Calculations on the (100) face of Pd₂Sc₂Ca (P4/mbm) (film thickness 7.8 Å) with PBEsol yield a work function Φ of 3.57 eV. With PBEsol, we obtain for NbRu4CuAl4 (Amm2) a K0 of 208 GPa. With HSE06, we obtain for the (112̄0) face of BiRu₂O₆ (P3̄1m) (film thickness 7.8 Å) a work function Φ of 5.50 eV. With HSE06, we obtain for the (112̄0) face of NiPdF₂ (R3̄m) (film thickness 4.3 Å) a magnetization M of 0.50 μB/atom.